Relaxed structures from a DFT study of CH3NCH2 adsorbed on Pt(111)

They can include metastable forms and reference structures, such as a clean host or a free molecule. Learned potentials proposed many of the starting structures, and made any amorphous part.

A slab (C2H5NPt76), relaxed in rev-vdW-DF2 with the first 38 atoms held:
84
Lattice="12.1874 0 0 -6.0937 10.5546 0 0 0 25" pbc="T T F"
Pt 0 0 6
Pt 4.811 0.555 6
Pt 9.622 1.111 6
Pt 2.245 1.667 6
Pt 7.056 2.222 6
Pt -0.321 2.777 6
Pt 4.49 3.333 6
Pt 9.301 3.889 6
Pt 1.924 4.444 6
Pt 6.735 5 6
Pt -0.641 5.555 6
Pt 4.169 6.111 6
Pt -3.207 6.666 6
Pt 1.604 7.222 6
Pt 6.414 7.777 6
Pt -0.962 8.333 6
Pt 3.849 8.888 6
Pt -3.528 9.444 6
Pt 1.283 9.999 6
Pt 3.207 0.37 8.283
Pt 8.018 0.926 8.283
Pt 0.641 1.481 8.283
Pt 5.452 2.037 8.283
Pt 10.263 2.592 8.283
Pt 2.886 3.148 8.283
Pt 7.697 3.703 8.283
Pt 0.321 4.259 8.283
Pt 5.132 4.814 8.283
Pt -2.245 5.37 8.283
Pt 2.566 5.925 8.283
Pt 7.377 6.481 8.283
Pt 0 7.036 8.283
Pt 4.811 7.592 8.283
Pt -2.566 8.147 8.283
Pt 2.245 8.703 8.283
Pt -5.132 9.258 8.283
Pt -0.321 9.814 8.283
Pt 4.49 10.369 8.283
Pt 11.234 1.306 10.538
Pt 3.857 1.865 10.547
Pt 8.663 2.414 10.531
Pt 6.113 3.535 10.529
Pt -1.251 4.071 10.538
Pt 3.533 4.652 10.528
Pt 8.358 5.2 10.531
Pt 0.974 5.741 10.535
Pt 5.787 6.318 10.534
Pt -1.589 6.857 10.538
Pt 3.207 7.429 10.536
Pt 0.642 8.535 10.536
Pt 5.456 9.089 10.537
Pt 2.872 10.206 10.539
Pt 1.62 0.191 10.567
Pt 6.366 0.751 10.621
Pt 1.327 2.928 10.62
Pt -4.149 7.993 10.563
Pt -1.925 9.643 10.567
Pt -0.001 0.04 12.816
Pt 9.643 1.158 12.838
Pt 7.116 2.29 12.847
Pt 4.548 3.459 12.785
Pt 9.341 3.922 12.827
Pt 1.948 4.534 12.849
Pt 6.774 5.052 12.83
Pt -0.613 5.586 12.839
Pt 4.187 6.182 12.831
Pt -3.177 6.668 12.832
Pt 1.622 7.272 12.835
Pt 6.412 7.806 12.833
Pt -0.928 8.354 12.816
Pt 3.854 8.939 12.83
Pt 4.872 0.655 12.94
Pt 2.279 1.776 12.94
Pt -0.298 2.818 12.855
Pt -3.546 9.381 12.904
Pt 1.306 10.039 12.852
N 3.447 0.919 14.45
C -3.209 10.168 14.768
H 4.217 2.695 15.303
H -2.483 9.549 15.321
H -4.16 10.268 15.316
C 3.798 1.732 15.627
H 4.543 1.188 16.231
H 2.891 1.906 16.229

A slab (C2H5NPt76), relaxed in rev-vdW-DF2 with the first 38 atoms held:
84
Lattice="12.1874 0 0 -6.0937 10.5546 0 0 0 25" pbc="T T F"
Pt 0 0 6
Pt 4.811 0.555 6
Pt 9.622 1.111 6
Pt 2.245 1.667 6
Pt 7.056 2.222 6
Pt -0.321 2.777 6
Pt 4.49 3.333 6
Pt 9.301 3.889 6
Pt 1.924 4.444 6
Pt 6.735 5 6
Pt -0.641 5.555 6
Pt 4.169 6.111 6
Pt -3.207 6.666 6
Pt 1.604 7.222 6
Pt 6.414 7.777 6
Pt -0.962 8.333 6
Pt 3.849 8.888 6
Pt -3.528 9.444 6
Pt 1.283 9.999 6
Pt 3.207 0.37 8.283
Pt 8.018 0.926 8.283
Pt 0.641 1.481 8.283
Pt 5.452 2.037 8.283
Pt 10.263 2.592 8.283
Pt 2.886 3.148 8.283
Pt 7.697 3.703 8.283
Pt 0.321 4.259 8.283
Pt 5.132 4.814 8.283
Pt -2.245 5.37 8.283
Pt 2.566 5.925 8.283
Pt 7.377 6.481 8.283
Pt 0 7.036 8.283
Pt 4.811 7.592 8.283
Pt -2.566 8.147 8.283
Pt 2.245 8.703 8.283
Pt -5.132 9.258 8.283
Pt -0.321 9.814 8.283
Pt 4.49 10.369 8.283
Pt 1.613 0.181 10.537
Pt 6.418 0.738 10.538
Pt 11.231 1.292 10.541
Pt 8.664 2.407 10.531
Pt 1.288 2.957 10.54
Pt -1.276 4.069 10.542
Pt 8.341 5.176 10.537
Pt 0.968 5.738 10.534
Pt 5.778 6.293 10.54
Pt -1.6 6.846 10.539
Pt 3.206 7.404 10.532
Pt -4.166 7.956 10.543
Pt 0.643 8.515 10.542
Pt 5.456 9.069 10.542
Pt -1.923 9.625 10.533
Pt 2.889 10.182 10.541
Pt 3.861 1.87 10.585
Pt 6.075 3.515 10.588
Pt 3.543 4.613 10.582
Pt 0.005 0.003 12.835
Pt 4.824 0.522 12.816
Pt 9.639 1.112 12.836
Pt 2.233 1.653 12.831
Pt 7.099 2.212 12.818
Pt -0.316 2.78 12.84
Pt 9.315 3.892 12.838
Pt 1.901 4.455 12.819
Pt 6.766 5.024 12.83
Pt -0.638 5.562 12.837
Pt 4.18 6.151 12.817
Pt -3.191 6.669 12.836
Pt 1.614 7.225 12.837
Pt 6.428 7.786 12.841
Pt -0.952 8.326 12.837
Pt 3.858 8.899 12.837
Pt -3.521 9.444 12.838
Pt 1.296 9.996 12.837
Pt 4.501 3.335 13.004
N 4.482 3.365 15.063
H 3.309 5.046 15.24
H 4.817 1.334 15.464
H 6.274 2.352 15.46
C 3.863 4.253 15.749
C 5.218 2.313 15.769
H 3.893 4.215 16.844
H 5.129 2.445 16.858
